6-layer stack of BN in Ab Bc Ab Bc Ab Bc stacking, sites labeled bottom to top, uppercase for anions and lowercase for cations; r2SCAN+rVV10 (remark: not checked against measurements); change in average atomic-site electrostatic potential from layer 4 to layer 5 (numbered from the bottom up): -118.8 mV; areal density of electrons transferred upward from layer 4 to layer 5: 3.29 ×10¹² cm⁻²; change in average atomic-site electrostatic potential from layer 5 to layer 6 (numbered from the bottom up): 90.3 mV; areal density of electrons transferred upward from layer 5 to layer 6: -2.99 ×10¹² cm⁻²
5-layer stack of MoS2 in AbA CaC BcB AbA BaB stacking, sites labeled bottom to top, uppercase for anions and lowercase for cations; r2SCAN+rVV10 (remark: not checked against measurements); change in average atomic-site electrostatic potential from layer 4 to layer 5 (numbered from the bottom up): -7.7 mV; areal density of electrons transferred upward from layer 4 to layer 5: 0.10 ×10¹² cm⁻²